{"formula": "cubic Y2O3", "sg": "Ia-3", "case": "vacancy of Y, charge +2, spin 3/2, on the Y site with 6 O at a mean 2.28 Å, about C2 symmetry, nucleus: Y with 6 O at 2.20 to 2.40 Å, 2.4 Å from the atom with the most spin, mean of 2 alike", "xc": "DD-PBE0 on HSE06 geometries", "remark": "the state is in doubt; the ground state is unsure; the isotropic part lacks core polarization", "isotropic part of the ⁸⁹Y hyperfine tensor [MHz]": 1.16, "Y-89 axial HFCC b (A∥ = a_iso + 2b) [MHz]": -0.21}